formula	space group	system	functional	remark	result
Ag$_{2}$BrCl	P4mm	-	DFT (r2SCAN)	-	conduction-band effective mass 0.26 m_0
ScCoBN	P4/nmm	-	DFT (r2SCAN)	the magnetic order is undecided	largest atomic magnetic moment 0.12 Bohr magnetons; J$_{s}$ 0.03 T; magnitude of the spin polarization at the Fermi level 18 %; lowest energy among non-FM spin configurations, referenced to FM 0.0 meV per magnetic atom
RbNaSiO$_{3}$	Cmce	-	DFT (r2SCAN)	-	enthalpy of formation -2.5 eV atom⁻¹
Pb2SiSe4	P2/c	-	DFT (r2SCAN)	-	VB1–VB2 splitting at the VBM 0.32 eV; smallest splitting between the lowest and next conduction bands near the conduction band minimum 0.00 eV; minimum VB1–VB2 splitting over states near the VBM 0.09 eV; magnitude of the exchange splitting of the conduction band edge 0.00 eV; abs(E$_{v}$↑ − E$_{v}$↓) 0.00 eV; averaged effective mass of the heavier carrier type (electron or hole) 0.90 m_0
RbAlSe$_{2}$	C2/c	-	r²SCAN+rVV10	-	total magnetic moment per atom 0.0 μ_B/atom
Nb$_{2}$In$_{7}$C	R$\bar{3}$m	wavelength: 633, thickness: 10	PBEsol, for the best-conducting or the mean polarisation	-	lowest plasmon energy for the most conductive or the average polarisation 12.77 eV
Ba2Si	Pnma	-	a calculation of effective masses (r²SCAN on HSE06's structure, without spin-orbit coupling)	-	⟨m$_{h}$*⟩ 0.47 m_0; electron density-of-states effective mass 0.33 m_0; electron effective mass in the lightest direction 0.23 m_0; electron effective mass in the heaviest direction 0.72 m_0; energy of the next band above the CBM at the same k-point, relative to the CBM 0.69 eV; hole density-of-states effective mass 0.68 m_0
Th$_{2}$BiSb	P4/mmm	-	DFT (r2SCAN)	-	calculated energy band gap 0.0 eV